Calculated properties

Formula & Space group & Functional & Electron band mass [m_e] \\
\hline
Y$_3$LuAl$_2$O$_9$ & P31m, no. 157 & PBE & 0.41 \\